Compound	Space group	System	Theory	Remark	ω_max(Γ) [cm^-1]	lab value
monoclinic Mg3SeTe2	C2/m	-	PET-MAD-S 1.6 (machine-learned potential)	without LO-TO splitting	301	-
trigonal ordered In0.5Ga0.5Se	P-3m1	biaxial ε∥ = -1.2%, (0001) plane	PET-OMAD-S+D3(BJ) (machine-learned potential)	without LO-TO splitting	275	-
trigonal Ga2BP2Sb	P3m1	-	DFT (PBE)	without LO-TO splitting	545	-
hcp Mg	P63/mmc	+1.5% uniaxial strain along [11-20]	EAM (force field)	without LO-TO splitting	322	unstrained Mg (hcp, P63/mmc): highest zone-centre phonon = 7.23 THz (290 K, Γ3+ mode, from force-constant fit to measured phonon data)
YSc2InN4	I4/mmm	-	PET-MAD-S 1.6 (machine-learned potential)	without LO-TO splitting	530	-
GaIn2NAs2	I-4m2	-	PET-MAD-S 1.6+D3(BJ) (machine-learned potential)	without LO-TO splitting	428	-
tetragonal ordered Al0.2Sc0.8N	I4/m	-	DFT (r2SCAN)	without LO-TO splitting	610	-
hexagonal LaB2	P6/mmm	-	PET-MAD-S 1.6 (machine-learned potential)	without LO-TO splitting	569	-
tetragonal KLiTe	P4/nmm	biaxial ε∥ = +1%, (001) plane	SevenNet-l3i5 (machine-learned potential)	without LO-TO splitting	280	-
cubic LiIn	Fd-3m	-	MACE-MPA-0 (machine-learned potential)	without LO-TO splitting	263	-
tetragonal Zn4ZrP2As2	P4/mmm	-	DFT (PBEsol)	without LO-TO splitting	367	-
monoclinic ordered PbGe0.5Si0.5O4	C2/m	-	SevenNet-l3i5 (machine-learned potential)	without LO-TO splitting	689	-